According to r2SCAN+rVV10 shifted to the HSE06 gap, C$_{15}$H$_{15}$MnN$_{4}$O$_{5}$ (P$\bar{1}$, triclinic) has a refractive index at 30° from [001] at a wavelength of 589 nm of 1.72, a refractive index for 589 nm light polarised at an angle of 59° to the b-axis of 1.76 and a refractive index for 589 nm light polarised at an angle of 31° to the b-axis of 1.87.